## orthorhombic Lu2Zr2O7 in Amm2, (102) face
r2SCAN results
surface formation energy: 1.06 J/m^2

## tetragonal Hf3V2C2 in I4/mmm
PBEsol results
bulk modulus: 164 GPa

## trigonal SrPb2 in P-3m1
r²SCAN+rVV10 results
mean atomic volume: 34.3 Å^3/atom

## hexagonal Hf6MnBi2 in P-62m
r2SCAN results
bulk modulus: 109 GPa

## tetragonal Ga6AlAs7 in I-4m2
r2SCAN results
bulk modulus: 73 GPa

## orthorhombic Sr2Mg3O5 in Pmmn
r2SCAN results
formation enthalpy: -2.90 eV/atom

## orthorhombic MnCoAs in Pnma
r2SCAN results
G: 66 GPa
elastic modulus: 160 GPa

## rhombohedral AlAsF6 in R-3
r²SCAN+rVV10 results
mean atomic volume: 11.8 Å^3/atom